DFT (PBEsol) predicts that a sheet of Hf2PtSe3Te3 (remark: doubtful) has an E$_{vac}$ − E$_{VBM}$ of 4.72 eV. hybrid DFT (HSE06) gives a (1 1 0) slab of orthorhombic CaY$_{2}$Se$_{4}$ [Imma, No. 74] (14.5 Å thick film) an E$_{vac}$ − E$_{VBM}$ of 5.76 eV. DFT-LDA gives the (11-20) surface of SrGeTeO6 [P312] (7.6 Å film) an E$_{vac}$ − E$_{VBM}$ of 6.97 eV. hybrid DFT (HSE06) predicts that the (111) surface of Li2PtH6 [Fm-3m] (15.3 Å film) has an E$_{vac}$ − E$_{VBM}$ of 6.83 eV. DFT (r2SCAN) gives a (1 0 0) slab of monoclinic GaAl$_{2}$N$_{3}$ [C2/m, No. 12] (12.3 Å thick film) an E$_{vac}$ − E$_{VBM}$ of 4.79 eV. DFT (PBEsol) gives the (110) surface of Cu2HgSiS2Se2 [Fmm2] (13.9 Å film) an E$_{vac}$ − E$_{VBM}$ of 5.46 eV. DFT (r2SCAN) gives a (0 0 1) slab of monoclinic Y$_{2}$OS$_{2}$ [P2$_{1}$/c, No. 14] (13.4 Å thick film) an E$_{vac}$ − E$_{VBM}$ of 6.27 eV. hybrid DFT (HSE06) predicts that a two-dimensional (2D) nanosheet of CaO$_{4}$Cl$_{2}$ has an E$_{vac}$ − E$_{VBM}$ of 5.86 eV. DFT-LDA gives a two-dimensional (2D) nanosheet of rhombohedral lutetium oxide bromide [R$\bar{3}$m, No. 166] (2 layers thick) an E$_{vac}$ − E$_{VBM}$ of 7.27 eV. rev-vdW-DF2 predicts that a two-dimensional (2D) nanosheet of tetragonal MgSn$_{3}$O$_{4}$ [I4mm, No. 107] (layer count 1) (remark: doubtful) has an E$_{vac}$ − E$_{VBM}$ of 3.60 eV. DFT (r2SCAN) predicts that a (11$\bar{2}$0) slab of trigonal LiLuSTe [P3m1, No. 156] (8.2 Å thick film) has an E$_{vac}$ − E$_{VBM}$ of 5.53 eV. hybrid DFT (HSE06) predicts that a (1 1 0) slab of orthorhombic B$_{2}$NP [Pmc2$_{1}$, No. 26] (12.5 Å thick film) has an E$_{vac}$ − E$_{VBM}$ of 5.60 eV. DFT (r2SCAN) gives the (010) surface of Cd4HgSeTe4 [Cm] (9.1 Å film) an E$_{vac}$ − E$_{VBM}$ of 5.52 eV. hybrid DFT (HSE06) gives a (1 0 0) slab of tetragonal ordered Rb$_{0.5}$Li$_{0.5}$Cl [P4/nmm, No. 129] (11.8 Å thick film) an E$_{vac}$ − E$_{VBM}$ of 7.31 eV. vdW-DF gives a (001) film of CsHg2GaSe4 (about 9 Å thick (on the ordered crystal's own axes)) an E$_{vac}$ − E$_{VBM}$ of 5.23 eV. DFT (PBEsol) predicts that a (0 0 1) slab of cubic CoAsTe [P2$_{1}$3, No. 198] (5.9 Å thick film) has an E$_{vac}$ − E$_{VBM}$ of 4.66 eV. DFT (r2SCAN) gives a (1 1 0) slab of tetragonal BeCdO$_{2}$ [I$\bar{4}$2d, No. 122] (4.9 Å thick film) an E$_{vac}$ − E$_{VBM}$ of 5.88 eV. HISS gives a (010)-oriented film of AcLaS$_{4}$ (film thickness ~8 Å, plane indexed on the ordered lattice) an E$_{vac}$ − E$_{VBM}$ of 5.25 eV. hybrid DFT (HSE06) gives a (0 1 0) slab of monoclinic Rb$_{2}$TiBr$_{4}$I$_{2}$ [C2/m, No. 12] (15.0 Å thick film) an E$_{vac}$ − E$_{VBM}$ of 6.74 eV. N12-SX gives the (11-20) surface of KCdSbCl6 [P312] (13.7 Å film) an E$_{vac}$ − E$_{VBM}$ of 7.14 eV. DFT (PBEsol) predicts that a (0 0 1) slab of orthorhombic Lu$_{2}$ZrO$_{5}$ [Cmcm, No. 63] (5.4 Å thick film) has an E$_{vac}$ − E$_{VBM}$ of 4.39 eV. TASK predicts that a (1 0 0) slab of orthorhombic Pb$_{2}$SnS$_{3}$ [Immm, No. 71] (8.3 Å thick film) has an E$_{vac}$ − E$_{VBM}$ of 4.50 eV. MS2 gives a (1 0 0) slab of tetragonal Cs$_{2}$MgI$_{4}$ [I4/mmm, No. 139] (14.5 Å thick film) an E$_{vac}$ − E$_{VBM}$ of 5.31 eV. r²SCAN+rVV10 predicts that a (1 1 0) slab of monoclinic lead zirconium oxide [P2$_{1}$/c, No. 14] (8.7 Å thick film) has an E$_{vac}$ − E$_{VBM}$ of 5.11 eV.